Computed values

Crystal  Space group  System  Method  Result
Ti3Si5C8  Pm  N substituting for C (site 3 of 8), 1 in 16  revPBE0  calculated largest energy gap near the Fermi level 1.536 eV; total spin magnetic moment of the cell 1 μB; largest single-site spin moment (m_max) 0.138 μB
Ti₂SiAsTe₂  -  V(Si)⁰ defect in a sheet, cell size N_atoms = 24  BEEF-vdW  D(E) averaged from about 0.4 eV below to about 0.4 eV above EF 0.518 states/eV per atom